Co4Ni3Pt (Pmma) by r2SCAN meta-GGA => DOS at EF 0.63 per eV per atom
LiPRb2Se4 (Fddd) by r²SCAN+rVV10 => P–Se nearest-neighbor distance 2.21 Å, Li–Se nearest-neighbor distance 2.51 Å, Rb–Se nearest-neighbor distance 3.47 Å
CoHfIn (P-62m) by r2SCAN meta-GGA => mean atomic volume 17.3 Å³/atom
YMn2Al2C (P4/mmm) by r2SCAN meta-GGA => resistivity–mean free path product along the worst axis 26.1 ×10⁻¹⁶ Ω m²
Cu5Zn5Zr2 (Pmmm) by r2SCAN meta-GGA => real permittivity ε′ at 633 nm -9.4, Im(ε) at 633 nm 16
Fe8HfMg3 (R3m) by r2SCAN meta-GGA => distance between nearest iron atoms 2.46 Å, Hf–Fe nearest-neighbor distance 2.89 Å, Mg–Fe nearest-neighbor distance 2.89 Å
F4GeV (Pmn2_1) by r²SCAN+U => hydrostatic pressure coefficient of the energy gap 30.8 meV/GPa, computed bandgap volume deformation potential αV -1.25 eV, computed derivative of the smallest direct gap with respect to ln V -1.04 eV, volume scaling exponent of the magnetic moment 0.01, bulk modulus under hydrostatic loading 40.4 GPa
AgAt3K4 (Cmmm) by r²SCAN+rVV10 => mean atomic volume 45.0 Å³/atom
Bi2CdEuRb2 (P-4m2) by r²SCAN+rVV10 shifted to the HSE06 gap => ordinary refractive index at 589 nm 3.39, refractive index along the c axis at 589 nm 3.38
B2Ir5Y3 (P4/mbm) by r2SCAN meta-GGA => R at λ = 450 nm 45 %, R at λ = 550 nm 54 %, R at λ = 633 nm 58 %, R at λ = 650 nm 57 %
Cl5FePd (C2/c) by r²SCAN+U+rVV10 => average net Bader charge per Fe atom 1.59 e, average net Bader charge per Pd atom 0.74 e, average net Bader charge per Cl atom -0.47 e
NiS4TiV (Cm) by r²SCAN shifted to the HSE06 gap => RI (long-wavelength limit) 4.10, ε∞ 16.8, index of refraction at 589 nm 3.70, optical birefringence (λ → ∞) 0.494, refractive-index anisotropy at 589 nm 0.323, photon energy at which the direct absorption coefficient reaches 1 μm⁻¹ 1.06 eV